DFT results

V3CN2 in #38 was studied in r²SCAN, where its formation energy equals -0.85 eV per atom. Within r²SCAN, Cu2AlGaSe2Te2 in C2 is found to have a formation energy of -0.50 eV per atom. Within PET-OMAD-S+D3(BJ) (machine-learned potential), BiSb3Te6 in Cm is found to have a volume of 30.6 Å³ per atom. Within GGA-PBEsol, MgZnO2 in #160 ([11-20] axis strained uniaxially by -3%) is found to have an energy relative to the unstrained cell of 4.367 meV/atom and a uniaxial stress, positive in tension of -3.887 GPa. GaSbNAs in #31 was studied in HSE, where its formation energy equals 0.27 eV per atom. Within HSE, Sr2CdO3 in #44 is found to have a calculated band gap of 2.83 eV. bronze-phase TiO2 was studied in GGA-PBEsol, where its lowest optical phonon at the zone centre (negative if imaginary) equals 120.0 cm⁻¹, its mean lattice thermal conductivity at 300 K equals 7.784 W/(m K) and its mean lattice thermal conductivity at 300 K with a single isotope of each element equals 7.801 W/(m K). In the lab, TiO2 (phase not stated) shows a thermal conductivity of 3.4 W/(m K) (ceramic, commercial substrate). SrLaAg2Sb2 in #164 was studied in r²SCAN, where its lowest optical phonon at the zone centre (negative if imaginary) equals 57.87 cm⁻¹. Within GGA-PBEsol, LuSc3GaN5 in #160 is found to have an elastic constant C33 of 417.6 GPa, an elastic constant C44 of 109.4 GPa, a Poisson's ratio (Hill average) of 0.251, a longitudinal speed of sound in a polycrystal of 7.471 km/s, a transverse speed of sound in a polycrystal of 4.306 km/s and an elastic Debye temperature of 636.8 K. BaZnGa in #44 was studied in GGA-PBEsol, where its bulk modulus equals 32 GPa. Within evGW@r2SCAN, Sb2SSeTe in P21/m (+3% biaxial strain in the (010) plane, other dimensions held) is found to have a calculated band gap of 0.72 eV. Within r2SCAN+D3(BJ), In3Te4 in #166 (biaxial ε∥ = +1%, (0001) plane) (remark: without LO-TO splitting) is found to have a highest zone-center phonon frequency of 155 cm⁻¹. Within PBEsol+D3(BJ)-ATM, Rb4TeSe in #123 is found to have a formation energy of -1.04 eV per atom. Within HISS, Zr2O in P-3m1 is found to have a calculated band gap of 0.00 eV. Ag2HgGeSe3Te in #8 was studied in optPBE-vdW, where its calculated band gap equals 0.00 eV. B5P3Sb2 in #160 (biaxial ε∥ = +3%, (0001) plane) was studied in r²SCAN, where its lattice constant a equals 3.525 Å, its lattice constant c equals 41.70 Å, its density equals 4.335 g/cm³, its mean distance to the nearest neighbour equals 2.043 Å, its shortest distance from Sb to its first shell of neighbours equals 2.193 Å and its longest distance from Sb to its first shell of neighbours equals 2.291 Å.